CaMgSn (Pnma) by r2SCAN + spin-orbit coupling (remark: The undoped crystal's own electrons and holes change the coefficient by 10 μV/K or more up to 10²⁰ per cm³ at 300 K, up to 10²⁰ at 600 K and up to 10²⁰ at 900 K, and the second set's often at heavier doping and lower temperature too. Those values, of which some even have their sign reversed, hang on the overlap, and on giving electrons and holes the same relaxation time. r2SCAN can close a real gap. HSE06 gives these bands no gap) -> thermoelectric power of the undoped crystal at 300 K with density-of-states scattering 45 uV/K, thermoelectric power of the undoped crystal at 600 K with density-of-states scattering 41 uV/K, thermoelectric power of the undoped crystal at 900 K with density-of-states scattering 35 uV/K
low-temperature monoclinic barium bismuthate (P2_1/c, #14) by HSE06 + spin-orbit coupling -> thermoelectric power of the undoped crystal at 600 K with density-of-states scattering -468 uV/K, thermoelectric power of the undoped crystal at 900 K with density-of-states scattering -315 uV/K
tetragonal Ag2CuPS4 (I-4, #82) by r2SCAN + spin-orbit coupling -> thermoelectric power of the undoped crystal at 900 K with density-of-states scattering -783 uV/K
hexagonal PrCuPb (P6_3/mmc, #194) by DFT-HSE06 -> thermoelectric power of the undoped crystal at 300 K with density-of-states scattering 12 uV/K, thermoelectric power of the undoped crystal at 600 K with density-of-states scattering 14 uV/K, thermoelectric power of the undoped crystal at 900 K with density-of-states scattering 16 uV/K
monoclinic Ag4HgGe2S7 (Cc, #9) by r2SCAN + spin-orbit coupling (remark: The undoped crystal's own electrons and holes change the coefficient by 10 μV/K or more up to 10¹⁹ per cm³ at 900 K, and the second set's often at heavier doping and lower temperature too. Those values, of which some even have their sign reversed, hang on the gap, and on giving electrons and holes the same relaxation time. r2SCAN usually makes a gap too narrow. HSE06 gives these bands a gap of 1.62 eV) -> thermoelectric power of the undoped crystal at 600 K with density-of-states scattering -733 uV/K, thermoelectric power of the undoped crystal at 900 K with density-of-states scattering -470 uV/K
hexagonal YbCdGe (P-62m, #189) by r2SCAN + spin-orbit coupling (remark: The undoped crystal's own electrons and holes change the coefficient by 10 μV/K or more up to 10²¹ per cm³ at 300 K, up to 10²¹ at 600 K and up to 10²¹ at 900 K, and the second set's often at heavier doping and lower temperature too. Those values, of which some even have their sign reversed, hang on the overlap, and on giving electrons and holes the same relaxation time. r2SCAN can close a real gap) -> thermoelectric power of the undoped crystal at 300 K with density-of-states scattering -73 uV/K, thermoelectric power of the undoped crystal at 600 K with density-of-states scattering -73 uV/K, thermoelectric power of the undoped crystal at 900 K with density-of-states scattering -76 uV/K
GeRuS (Pmn21) by r2SCAN + spin-orbit coupling (remark: The undoped crystal's own electrons and holes change the coefficient by 10 μV/K or more up to 10¹⁸ per cm³ at 600 K and up to 10¹⁹ at 900 K, and the second set's often at heavier doping and lower temperature too. Those values, of which some even have their sign reversed, hang on the gap, and on giving electrons and holes the same relaxation time. r2SCAN usually makes a gap too narrow. HSE06 gives these bands a gap of 1.34 eV) -> thermoelectric power of the undoped crystal at 600 K with density-of-states scattering 24 uV/K, thermoelectric power of the undoped crystal at 900 K with density-of-states scattering -67 uV/K
orthorhombic ScInTe3 (Cmc2_1, #36) by HSE06 + spin-orbit coupling -> thermoelectric power of the undoped crystal at 600 K with density-of-states scattering 545 uV/K, thermoelectric power of the undoped crystal at 900 K with density-of-states scattering 333 uV/K
AgCoS2 (R-3m) by HSE06 + spin-orbit coupling -> thermoelectric power of the undoped crystal at 600 K with density-of-states scattering 15 uV/K, thermoelectric power of the undoped crystal at 900 K with density-of-states scattering -21 uV/K
monoclinic AgMgInSe3 (Cm, #8) by r2SCAN + spin-orbit coupling (remark: The undoped crystal's own electrons and holes change the coefficient by 10 μV/K or more up to 10¹⁸ per cm³ at 600 K and up to 10¹⁹ at 900 K, and the second set's often at heavier doping and lower temperature too. Those values hang on the gap, and on giving electrons and holes the same relaxation time. r2SCAN usually makes a gap too narrow. HSE06 gives these bands a gap of 1.21 eV) -> thermoelectric power of the undoped crystal at 600 K with density-of-states scattering -552 uV/K, thermoelectric power of the undoped crystal at 900 K with density-of-states scattering -362 uV/K
Ga4SnSb2Se (I-42m) by r2SCAN + spin-orbit coupling (remark: The undoped crystal's own electrons and holes change the coefficient by 10 μV/K or more up to 10¹⁹ per cm³ at 600 K and up to 10¹⁹ at 900 K, and the second set's often at heavier doping and lower temperature too. Those values, of which some even have their sign reversed, hang on the gap, and on giving electrons and holes the same relaxation time. r2SCAN usually makes a gap too narrow. HSE06 gives these bands a gap of 0.59 eV) -> thermoelectric power of the undoped crystal at 300 K with density-of-states scattering -370 uV/K, thermoelectric power of the undoped crystal at 600 K with density-of-states scattering -181 uV/K, thermoelectric power of the undoped crystal at 900 K with density-of-states scattering -127 uV/K
tetragonal AgIn5Se8 (P-42m, #111) by r2SCAN + spin-orbit coupling (remark: The undoped crystal's own electrons and holes change the coefficient by 10 μV/K or more up to 10¹⁸ per cm³ at 600 K and up to 10¹⁹ at 900 K, and the second set's often at heavier doping and lower temperature too. Those values, of which some even have their sign reversed, hang on the gap, and on giving electrons and holes the same relaxation time. r2SCAN usually makes a gap too narrow. HSE06 gives these bands a gap of 1.19 eV) -> thermoelectric power of the undoped crystal at 600 K with density-of-states scattering -487 uV/K, thermoelectric power of the undoped crystal at 900 K with density-of-states scattering -308 uV/K